DFT results

r²SCAN+DMFT at 600 K with a fixed double counting run on C15 YFe2 (space group Fd-3m, no. 227), double counting: fixed, bands: r2scan, kelvin: 600, wavelength: 5000 finished: Eg from paramagnetic DMFT optics = 0.0 eV, DMFT reflectance at 5000 nm = 83 %, α(5000 nm) from DMFT = 26.9 per μm, DMFT optical spectral weight below 0.5 eV relative to band theory = 101 %, solar-weighted absorptance of a smooth, flat surface from dynamical mean-field theory = 36 %, visible light transmittance of a 10 nm metal film (DMFT) = 21 %
r²SCAN+U run on Ti2TaNbO8 (space group P1, no. 1) (remark: without LO-TO splitting) finished: top zone-centre optical mode = 809 cm⁻¹
r²SCAN run on TaNb2B2 (space group P4/mbm, no. 127) finished: density = 10.18 g/cm³, formation energy ΔEcp relative to the most competing phases = -4 meV per atom, cohesive energy per atom = 7.37 eV atom⁻¹, D(EF) = 0.26 per eV per atom
r²SCAN run on ScOF (scandium oxyfluoride) (space group Pmn21, no. 31), temperature: 300 finished: κL along c at 300 K (r2SCAN-BTE) = 10.13 W/(m K)
r²SCAN run on Fe4CoNi5 (space group P4/m) finished: E_form = -0.11 eV atom⁻¹
r²SCAN run on ScZrTc3Ru (space group P63mc, no. 186) finished: modulus of rigidity = 56 GPa, Young's modulus = 154 GPa
r²SCAN+D4 run on Y2TaC2(01-14) surface (space group P-3m1, no. 164) finished: WF = 3.36 eV
HSE run on PbSn3Se4 (space group R3m, no. 160) (remark: without spin-orbit coupling) finished: calculated electronic band gap = 0.19 eV
HSEsol run on MgTe (space group Fm-3m) (remark: without LO-TO splitting) finished: top zone-centre optical mode = 152 cm⁻¹ [experimental value: MgTe (phase not stated): zone-centre TO phonon = 235 cm⁻¹ (300 K, Raman spectroscopy)]
r²SCAN run on Ag3Ge5As6 (space group I-43m, no. 217) finished: atomic volume = 22.1 Å³/atom
r²SCAN+rVV10 run on RbK2InAs2 (space group Ibam, no. 72), temperature: 300 finished: κL along c at 300 K (r2SCAN-BTE) = 0.70 W/(m K)
GGA-PBEsol run on CaZr2N3 (space group P-3m1, no. 164), wavelength: 633, thickness: 10 finished: CIELAB a* = -9, CIE 1976 colour parameter b* = -12, chroma √(a*² + b*²) = 15, integrated solar absorptance A_sol of an optically flat surface = 55 %, visible light transmittance of a film 10 nm thick = 72 %, bandwidth of hyperbolic dispersion = 0.15 eV